the elementary step *SiH2N(C(CH3)(NCH(CH3)2))(CH(CH3)2) → *iPr-amd + *SiH2 on NiSi(111) (Ni/Si-terminated) (iPr-amd: N,N'-diisopropylacetamidinate) was studied in RPBE//rev-vdW-DF2, where its activation barrier from the adsorbed reactant equals 0.88 eV.
[Au(C3H3O4)(OH)]⁻(aq) (linear, singlet, ligand bound by 1 carboxyl O, protonated at carboxyl O; ligand, in any protonation state: malonate) was studied in B3LYP-D4/C-PCM with 12 explicit outer waters, where its mean bond length from Au to the ligand's carboxyl O equals 2.066 Å, its mean bond length from Au to hydroxide equals 2.011 Å, its number of hydrogen bonds donated to the outer waters equals 1 and its number of hydrogen bonds accepted from the outer waters equals 6.
A Zn atom (bonded to 4 O; 3.55 Å from the defect) at interstitial H (charge +1; as a hydroxyl; nearest metals In at 2.6 Å, In at 2.7 Å, Zn at 2.8 Å, Zn at 3.0 Å and In at 3.1 Å) in amorphous InGaZnO4 with a low mass density of 5.53 g cm⁻³ was studied in LAK on r²SCAN geometries (remark: such values missed their lab check; a learned potential made the glass), where its quadrupole coupling C_Q of ⁶⁷Zn equals -19.7 MHz.
Within transition-state theory on ωB97M-V//r²SCAN+rVV10, the reaction N-H* + Hf(MeCp)2Me(OMe) → N-Hf(MeCp)2(OMe)* + CH4 (Hf(MeCp)2Me(OMe) = methoxo(methyl)bis(methylcyclopentadienyl)hafnium) at a full inhibitor layer of acetic acid (bound by AcOH + NH2* → C2H3O2* + NH3; 4.3 per nm²), less one molecule per cell, on a-Si3N4 surface bearing 4.3 NH2 groups and 4.3 NH groups per nm² (surface cell area 1.16 nm², p = 10 Pa) (remark: not checked against measurements; a spectator ligand has slipped on or left its metal; its edge-sharing tetrahedra may be unusually reactive; one patch of a glass that a learned potential made; the slab has a lower form; with estimated vibrations) is found to have a Arrhenius activation energy of the reaction from the adsorbed state (250 °C) of 2.18 eV, a log10 of the rate constant of the reaction from the adsorbed state in s⁻¹ (250 °C) of -10.8, a log10 of the reverse rate constant in s⁻¹ (250 °C) of -7.6 and a log10 of the reaction probability per collision (250 °C) of -18.9.
the gas-phase oxygen transfer Ru(dmbd)(CO)2 + N2O → RuO(dmbd)(CO)2 + N2 (dmbd: 2,3-dimethylbutadiene) was studied in transition-state theory with Eckart tunneling on r²SCAN-D4//ωB97X-D3(BJ) (remark: the same calculation in ωB97M-V missed its lab check on rates; spin-contaminated; part of the path wasn't followed, so the barrier may be higher), where its log10 of the rate constant in cm³ molecule⁻¹ s⁻¹ (100 °C, high-pressure limit) equals -23.5, its log10 of the rate constant in cm³ molecule⁻¹ s⁻¹ (200 °C, high-pressure limit) equals -21.4, its log10 of the rate constant in cm³ molecule⁻¹ s⁻¹ (300 °C, high-pressure limit) equals -20.1 and its log10 of the rate constant in cm³ molecule⁻¹ s⁻¹ (400 °C, high-pressure limit) equals -19.1.
the reaction Rh(acac)(cod)* → Rh(CH3C(O)CHC(CH2)O)(cod)* + H* on Rh(111) precovered with 1.3 acac per nm² (1.57 nm² cell, acac: acetylacetonate, cod: 1,5-cyclooctadiene) was studied in RPBE//rev-vdW-DF2, where its energy of the transition state less that on the clean surface, both relative to the gas equals 0.97 eV.
Within r²SCAN-D4//ωB97X-D3(BJ), the gas-phase ion-pair formation e⁻ + MeCHO → CH2CHO⁺ (rearranged) + H⁻ + e⁻ (parent molecule: acetaldehyde) (remark: not checked against measurements) is found to have a thermochemical threshold energy at 0 K of 12.41 eV.
The reaction O-H* + HfCl4 → O-HfCl3* + HCl (first ligand exchange) on AlN(10-10), with one OH on each top Al and one H on each top N (0.93 nm² cell) was studied in HSE06-D3(BJ)//r²SCAN+rVV10 (remark: not checked against measurements), where its adsorption energy before reaction (negative if bound) equals -2.59 eV.
An O atom (of a hydroxyl; neighbours Zn at 1.96 Å (which has 4 O), Zn at 1.97 Å (4 O); H at 0.967 Å; 0.97 Å from the defect) at interstitial H (charge -1; as a hydroxyl; nearest metals Zn at 2.4 Å, Zn at 2.4 Å, Zn at 2.6 Å, Zn at 2.8 Å and Zn at 2.9 Å) in a-In-Zn-O (cation ratio In:Zn = 1:5) was studied in DFT (r2SCAN) (remark: such values missed their lab check; a learned potential made the glass; it may ionize in a larger cell; metals trap two of the electrons, and in HSE06 such forms are almost never as stable as charge +1; includes a lasting rearrangement of the glass), where its quadrupole coupling C_Q of ¹⁷O equals -6.98 MHz and its field-gradient asymmetry η equals 0.32.
gaseous Pd(acac) (name: (acetylacetonato)palladium) was studied in binary-encounter-Bethe (BEB) theory on Hartree-Fock orbitals with an ωB97M-V threshold (remark: not checked against measurements; its ionization threshold is unsure; Hartree-Fock's electronic state may differ from DFT's), where its total electron-impact ionization cross section at 70 eV equals 19.4 Å², its total electron-impact ionization cross section at 100 eV equals 19.4 Å², its total electron-impact ionization cross section at 200 eV equals 16.1 Å², its total electron-impact ionization cross section at 500 eV equals 9.81 Å² and its total electron-impact ionization cross section at 1000 eV equals 6.05 Å².
Within DFT (r2SCAN), the perfect 0° (screw) dislocation in cubic indium phosphide [F-43m] (Burgers vector 1/2⟨110⟩, line along ⟨110⟩, core structure: shuffle set, in the middle of a six-membered ring, dipole array with cores 20 Å apart) (remark: the same calculation in HSE06 missed its lab check) is found to have a highest filled level above the bulk valence band (with a bulk gap of 1.03 eV) of 0.16 eV and a lowest empty level above the bulk valence band (with a bulk gap of 1.03 eV) of 0.83 eV.
Within HSE06//r²SCAN+rVV10, the reaction HCl(g) → HCl(surface, split or whole) on Si(110) terminated with 1 ML H (one per top Si atom) and loaded with 4.8 HCl/nm² (lateral cell area of 1.25 nm²) (remark: r2SCAN+rVV10 missed its lab check on metals; a rebuilt layer, which a real surface needn't reach) is found to have a mean reaction energy (from zero up to this coverage) of -0.49 eV and a mean reaction energy (from 3.2 per nm² up to this coverage) of -0.64 eV.
Within r²SCAN+rVV10, the reaction [C5H14NSi]* + TaCl5 → Cl* + [C5H14NSi]TaCl4* at a full inhibitor layer of (dimethylamino)trimethylsilane (bound by SiMe3(NMe2) → SiC5H14N* + ½ H2; 2.0 per nm²) on bare W(110) (1.48 nm² cell) (remark: an unconfirmed saddle; its electronic state is in doubt) is found to have a reacting Ta-N distance at the transition state of 3.02 Å, a reacting Ta-Cl distance at the transition state of 2.71 Å and a reacting Cl-W distance at the transition state of 2.74 Å.
Within RPBE//rev-vdW-DF2, the reaction Ru(MeCp)2* → Ru(MeCp)* + (MeCp)* on Ru(0001) (remark: this method puts whole depositions too far uphill) is found to have a reaction energy (each species adsorbed separately) of -1.63 eV.
anatase TiO2 with 2 Y for Ti and 2 interstitial H in 8 formula units (lowest arrangement found, stress-free, space group P1, the ideal anatase cell's axes a ≤ b) was studied in DFT (LDA) (remark: the same calculation in r2SCAN+rVV10 missed its lab check; the anatase cell is partly reconstructed), where its soft-mode frequency along a equals 116 cm-1, its soft-mode frequency along b equals 37 cm-1, its soft-mode frequency along c equals 224 cm-1, its soft-mode share of the ionic permittivity along a equals 0.17, its soft-mode share of the ionic permittivity along b equals 0.22 and its soft-mode share of the ionic permittivity along c equals 0.12.
An In atom (with a share of the trapped electrons; neighbours O at 2.17, 2.19 and 2.24 Å; nearest metal Zn at 3.09 Å; 2.58 Å from the defect) at interstitial H (charge -1; as a hydroxyl; nearest metals Ga at 2.4 Å, In at 2.6 Å, In at 2.7 Å, Zn at 3.3 Å and In at 3.6 Å) in a-InGaZnO (In:Ga:Zn = 3:1:2) was studied in DFT (r2SCAN) (remark: a learned potential made the glass; it may ionize in a larger cell; metals trap two of the electrons, and in HSE06 such forms are almost never as stable as charge +1), where its gain of s electrons in the atom's sphere (relative to the same atom without the defect) equals 0.27.
Within DFT (r2SCAN), an Al dopant on a Ga site neighboring interstitial Ga (Al_Ga–Ga_i) in β-gallium oxide (q = +1, 4-fold coordinated Ga site, host Ga–O bond lengths 1.84–1.87 Å) (remark: such values missed their lab check, which had only other elements) is found to have an initial-state Ga 2p binding-energy shift from the perfect crystal (one atom 1.3 Å from the defect's centre) of 0.33 eV, an initial-state Ga 2p binding-energy shift from the perfect crystal (mean over 2 atoms 3.2 Å from the defect's centre) of 0.32 eV, an initial-state Ga 2p binding-energy shift from the perfect crystal (one atom 3.3 Å from the defect's centre, the lower in value of 2 sorts there) of 0.35 eV, an initial-state Ga 2p binding-energy shift from the perfect crystal (mean over 2 atoms 3.3 Å from the defect's centre, the higher in value of 2 sorts there) of 0.57 eV, an initial-state Ga 2p binding-energy shift from the perfect crystal (mean over 2 atoms 3.8 Å from the defect's centre) of 0.32 eV and an initial-state Ga 2p binding-energy shift from the perfect crystal (one atom 4.2 Å from the defect's centre) of 0.17 eV.
The reaction Hf(tfac)* + 3 F* → Hf vacancy + HfF3(tfac)(g) (tfac = trifluoroacetylacetonate) at a top Hf atom (originally bonded to 6 F) on HfF4(100) (1.52 nm² cell) was studied in ωB97M-V//r²SCAN+rVV10 (remark: not checked against measurements), where its desorption energy of the etch product equals 4.51 eV.
Within r²SCAN+rVV10, Au at an interstitial site (Au_i) in 2H-tungsten diselenide (remark: the spin is unsure; a lower state may be missing) is found to have a unpaired electrons (charge +1) of 0.0, a unpaired electrons (charge 0) of 1, a unpaired electrons (charge -1) of 0.0 and a local moment on the Au atom (charge 0, in its PAW sphere) of 0.13 μB.
Within rev-vdW-DF2//r²SCAN+rVV10, atomic F adsorbed on amorphous SiO2 with 4.1 Si-CH3 per nm² (0.69/nm² coverage) (remark: not checked against measurements; one small patch, and a learned potential made the glass; at best metastable, as a reacted form is lower in r2SCAN+rVV10) is found to have an adsorption energy (negative if bound) of -1.94 eV and an adsorption energy (against half a free F2 molecule) of -0.76 eV.
Within hybrid DFT (HSE06), a Nb dopant on a La site (Nb_La) in A-lanthanum oxide is found to have a distance from the Nb atom to its nearest neighbour, O (charge +2) of 1.88 Å, a displacement of the Nb atom from the lattice site (charge +2) of 0.41 Å, a distance from the Nb atom to its nearest neighbour, O (charge +1) of 1.95 Å, a displacement of the Nb atom from the lattice site (charge +1) of 0.44 Å, a distance from the Nb atom to its nearest neighbour, O (charge -1) of 1.95 Å and a displacement of the Nb atom from the lattice site (charge -1) of 0.89 Å.
an isolated pair of neutral Ne and Ba atoms (lowest electronic state found, positive if the Ba end is positive) was studied in scalar-relativistic r²SCAN, where its dipole moment (3.25 Å apart) equals -1.13 D and its dipole moment (3.5 Å apart) equals -0.92 D.
Al(Me-amd)I2 on CoAl(110), mixed Al/Co termination (Me-amd: N,N'-dimethylacetamidinate) was studied in r²SCAN+rVV10//rev-vdW-DF2 (remark: the same calculation in rev-vdW-DF2 missed its lab check on binding energies; an adsorbate has partly split; the slab's lower magnetic state isn't used), where its harmonic free energy of adsorption at 10 Pa (200 °C) equals -2.39 eV, its harmonic free energy of adsorption at 10 Pa (300 °C) equals -2.10 eV and its harmonic free energy of adsorption at 10 Pa (400 °C) equals -1.81 eV.
layered hexagonal (held flat) Al0.75Sc0.25N with Y on 16.7% of the cation sites (clamped to the wurtzite phase's (0001) plane at -1% biaxial strain, one quasi-random Al28Sc12Y8N48 cell) was studied in DFT (PBEsol) (remark: not checked against measurements), where its energy relative to the wurtzite film equals 246.5 meV per formula unit.